compound & functional & remark & result & experiment \\
\hline
P-3m1 HfS2(0001) on P63mc BeO(11-20) & r2SCAN+rVV10 with HSE06 band edges & - & valence band offset ΔE_v (positive if lower in BeO) 1.52 eV; conduction band offset ΔE_c (positive if lower in BeO) -6.23 eV & - \\
C2/m MnPS₃(001) covered by P2₁/c La₂Si₂O₇(001) & r2SCAN+rVV10 with HSE06 band edges & - & valence band offset ΔE_v (positive if lower in MnPS₃) -1.50 eV; conduction band offset ΔE_c (positive if lower in MnPS₃) 2.46 eV & - \\
I-42d CuInS₂(110) covered by Pnma Tl₂BeF₄(001) & r2SCAN+rVV10 with HSE06 band edges & - & valence band offset ΔE_v (positive if lower in CuInS₂) -1.95 eV; conduction band offset ΔE_c (positive if lower in CuInS₂) 1.93 eV & - \\
R-3 NiTiO₃(0001) covered by F-43m CdSe(111)A & r2SCAN+rVV10 with HSE06 band edges & - & valence band offset ΔE_v (positive if lower in NiTiO₃) 1.78 eV; conduction band offset ΔE_c (positive if lower in NiTiO₃) -1.00 eV & - \\
R-3m RbLaO2(10-14) on I-4 Cu2ZnSnS4(001) & r2SCAN+rVV10 with HSE06 band edges & - & valence band offset ΔE_v (positive if lower in Cu₂ZnSnS₄) -1.66 eV; conduction band offset ΔE_c (positive if lower in Cu₂ZnSnS₄) 1.76 eV & - \\
Fm-3m K2PtCl6(100) on Pna21 BeSiN2(010) & r2SCAN+rVV10 with HSE06 band edges & - & valence band offset ΔE_v (positive if lower in BeSiN₂) -0.618 eV; conduction band offset ΔE_c (positive if lower in BeSiN₂) -4.20 eV & - \\
I-42d CuGaSe₂(103) covered by Cmcm Sr₃Sn₂O₇(001) & r2SCAN+rVV10 with HSE06 band edges & - & valence band offset ΔE_v (positive if lower in CuGaSe₂) -2.61 eV; conduction band offset ΔE_c (positive if lower in CuGaSe₂) 0.160 eV & - \\
P-43m Cu₃TaSe₄(100) covered by Fd-3m C(100) & r2SCAN+rVV10 with HSE06 band edges & - & valence band offset ΔE_v (positive if lower in Cu₃TaSe₄) -0.434 eV; conduction band offset ΔE_c (positive if lower in Cu₃TaSe₄) 2.48 eV & - \\
Fd-3m Ge(100) covered by Fm-3m KH(100) & r2SCAN+rVV10 with HSE06 band edges & - & valence band offset ΔE_v (positive if lower in Ge) -4.10 eV; conduction band offset ΔE_c (positive if lower in Ge) -0.260 eV & - \\
P4₂/mnm GeO₂(100) covered by R-3m RbTmO₂(0001), fit 2 & r2SCAN+rVV10 with HSE06 band edges & 4f levels left out & valence band offset ΔE_v (positive if lower in GeO₂) 3.30 eV; conduction band offset ΔE_c (positive if lower in GeO₂) 4.67 eV & - \\
P63mc ZnO(10-10) on I-42d SiO2(110) & r2SCAN+rVV10 with HSE06 band edges & - & valence band offset ΔE_v (positive if lower in SiO₂) 2.57 eV; conduction band offset ΔE_c (positive if lower in SiO₂) -2.73 eV & - \\
P2₁/c As₂S₃(010) covered by P-4m2 Si₃Ge(210) [diamond structure (310)] & r2SCAN+rVV10 with HSE06 band edges & - & valence band offset ΔE_v (positive if lower in As₂S₃) 1.15 eV; conduction band offset ΔE_c (positive if lower in As₂S₃) -0.729 eV & - \\
P4₂/mnm TiO₂(100) covered by Pbcm TlF(100) & r2SCAN+rVV10 with HSE06 band edges & - & valence band offset ΔE_v (positive if lower in TiO₂) 2.16 eV; conduction band offset ΔE_c (positive if lower in TiO₂) 2.28 eV & - \\
P-3m1 SrMg2As2(10-11) on I-42d ZnSnAs2(110) & r2SCAN+rVV10 with HSE06 band edges & - & valence band offset ΔE_v (positive if lower in ZnSnAs₂) -0.350 eV; conduction band offset ΔE_c (positive if lower in ZnSnAs₂) 0.865 eV & - \\
R-3m BaSiF₆(10-10) covered by Pnma Sr₃SiO(010) & r2SCAN+rVV10 with HSE06 band edges & - & valence band offset ΔE_v (positive if lower in BaSiF₆) 7.93 eV; conduction band offset ΔE_c (positive if lower in BaSiF₆) -1.71 eV & - \\
Fm-3m BaO(100) on Fm-3m LiF(100) & r2SCAN+rVV10 with HSE06 band edges & - & valence band offset ΔE_v (positive if lower in LiF) 4.08 eV; conduction band offset ΔE_c (positive if lower in LiF) -4.54 eV & - \\
P4/nmm PrSF(001) on Pbcn Rh2S3(100) & r2SCAN+rVV10 with HSE06 band edges & 4f levels left out & valence band offset ΔE_v (positive if lower in Rh₂S₃) -1.38 eV; conduction band offset ΔE_c (positive if lower in Rh₂S₃) -0.452 eV & - \\
F-43m BP(111)B covered by 6H SiC(0001)A & r2SCAN+rVV10 with HSE06 band edges & - & valence band offset ΔE_v (positive if lower in BP) -1.11 eV; conduction band offset ΔE_c (positive if lower in BP) -0.141 eV & - \\
Fm-3m SrS(100) covered by P6₃/mmc BaNiO₃(11-20) & r2SCAN+rVV10 with HSE06 band edges & - & valence band offset ΔE_v (positive if lower in SrS) -1.98 eV; conduction band offset ΔE_c (positive if lower in SrS) -2.20 eV & - \\
I-42d CuAlTe₂(001) covered by Fm-3m MgO(100) & r2SCAN+rVV10 with HSE06 band edges & - & valence band offset ΔE_v (positive if lower in CuAlTe₂) -0.663 eV; conduction band offset ΔE_c (positive if lower in CuAlTe₂) 3.92 eV & - \\
Fm-3m CaS(100) covered by P2₁/c Ag₂SiS₃(001) & r2SCAN+rVV10 with HSE06 band edges & - & valence band offset ΔE_v (positive if lower in CaS) 0.683 eV; conduction band offset ΔE_c (positive if lower in CaS) -0.205 eV & - \\
Fd-3m Si(111) covered by P312 SrGeTeO₆(0001) & r2SCAN+rVV10 with HSE06 band edges & - & valence band offset ΔE_v (positive if lower in Si) -0.565 eV; conduction band offset ΔE_c (positive if lower in Si) 3.57 eV & - \\
I41/a CaMoO4(001) on I-42m Ag2ZnSnS4(001) & r2SCAN+rVV10 with HSE06 band edges & - & valence band offset ΔE_v (positive if lower in Ag₂ZnSnS₄) -3.06 eV; conduction band offset ΔE_c (positive if lower in Ag₂ZnSnS₄) 0.430 eV & - \\
Pnnm CaCl₂(110) covered by Pnma Ca₂SiO₄(010), fit 2 & r2SCAN+rVV10 with HSE06 band edges & - & valence band offset ΔE_v (positive if lower in CaCl₂) 1.23 eV; conduction band offset ΔE_c (positive if lower in CaCl₂) 0.119 eV & - \\
Pm-3m BaSnO₃(110) covered by Cmc2₁ BaZnF₄(010), fit 2 & r2SCAN+rVV10 with HSE06 band edges & - & valence band offset ΔE_v (positive if lower in BaSnO₃) -1.65 eV; conduction band offset ΔE_c (positive if lower in BaSnO₃) 2.93 eV & - \\
Cmce BaSiN2(010) on Pnnm OsAs2(010) & r2SCAN+rVV10 with HSE06 band edges & - & valence band offset ΔE_v (positive if lower in OsAs₂) 0.561 eV; conduction band offset ΔE_c (positive if lower in OsAs₂) 3.44 eV & - \\
I4₁/amd HfSiO₄(101) covered by Pm-3m TlCl(110) & r2SCAN+rVV10 with HSE06 band edges & - & valence band offset ΔE_v (positive if lower in HfSiO₄) 1.30 eV; conduction band offset ΔE_c (positive if lower in HfSiO₄) -3.73 eV & - \\
P-4m2 InGaP2(100) [zincblende (110)] on F-43m GaAs(110) & r2SCAN+rVV10 with HSE06 band edges & - & valence band offset ΔE_v (positive if lower in GaAs) -0.406 eV; conduction band offset ΔE_c (positive if lower in GaAs) 0.0690 eV & the interface of GaAs with In0.5Ga0.5P: conduction band offset 0.12 eV (In0.5Ga0.5P's edge is the higher); the interface of In0.5Ga0.5P with GaAs: valence band offset 0.24 eV (in size, capacitance profiling) \\
P4mm BaTiO₃(110) covered by Fd-3m Mg₂GeO₄(110) & r2SCAN+rVV10 with HSE06 band edges & - & valence band offset ΔE_v (positive if lower in BaTiO₃) -0.444 eV; conduction band offset ΔE_c (positive if lower in BaTiO₃) 1.52 eV & - \\
I4/mmm Ba₂ZrS₄(001) covered by I-42m Zr₃GeO₈(001) & r2SCAN+rVV10 with HSE06 band edges & - & valence band offset ΔE_v (positive if lower in Ba₂ZrS₄) -2.27 eV; conduction band offset ΔE_c (positive if lower in Ba₂ZrS₄) 2.08 eV & - \\
Fm-3m Rb₂SnCl₆(110) covered by Pnma Ca₂GeO₄(100) & r2SCAN+rVV10 with HSE06 band edges & - & valence band offset ΔE_v (positive if lower in Rb₂SnCl₆) 1.12 eV; conduction band offset ΔE_c (positive if lower in Rb₂SnCl₆) 2.79 eV & - \\
Pca2₁ ZrO₂(110) covered by Fm-3m K₂S(110) & r2SCAN+rVV10 with HSE06 band edges & - & valence band offset ΔE_v (positive if lower in ZrO₂) 1.36 eV; conduction band offset ΔE_c (positive if lower in ZrO₂) -0.782 eV & - \\